CrZrO4 (chromium zirconium oxide) (P2/c, no. 13), at a temperature of 600 K by r2SCAN+U -> frequency below which heat is carried in 100 nm grains (50%) 122 cm-1, frequency below which heat is carried in 100 nm grains (90%) 405 cm-1
As1 In1 O3 (R3m, no. 160), at a temperature of 300 K by DFT (r2SCAN) -> frequency below which heat is carried in 100 nm grains (50%) 67 cm-1, frequency below which heat is carried in 100 nm grains (90%) 122 cm-1
Hf2 N2 Se1 (P6_3/mmc, no. 194), at a temperature of 600 K by DFT (r2SCAN) -> frequency below which heat is carried in 100 nm grains (50%) 107 cm-1, frequency below which heat is carried in 100 nm grains (90%) 192 cm-1
BaSrZnP2 (barium strontium zinc phosphide) (Cmc2_1, no. 36), at a temperature of 600 K by r2SCAN+rVV10 -> frequency below which heat is carried in 100 nm grains (50%) 46 cm-1, frequency below which heat is carried in 100 nm grains (90%) 147 cm-1
Ca4MgTe5 (calcium magnesium telluride) (R-3m, no. 166), at a temperature of 300 K by r2SCAN+rVV10 -> frequency below which heat is carried in 100 nm grains (50%) 63 cm-1, frequency below which heat is carried in 100 nm grains (90%) 103 cm-1
H2 O5 Sr3 V2 (Immm, no. 71), at a temperature of 600 K by DFT (r2SCAN) -> frequency below which heat is carried in 100 nm grains (50%) 101 cm-1, frequency below which heat is carried in 100 nm grains (90%) 493 cm-1
cadmoindite (CdIn2S4), at a temperature of 300 K by DFT (r2SCAN) -> frequency below which heat is carried in 100 nm grains (50%) 47 cm-1, frequency below which heat is carried in 100 nm grains (90%) 136 cm-1
Al2Se3 (aluminum selenide) (Cc, no. 9), at a temperature of 300 K by DFT (r2SCAN) -> frequency below which heat is carried in 100 nm grains (50%) 52 cm-1, frequency below which heat is carried in 100 nm grains (90%) 128 cm-1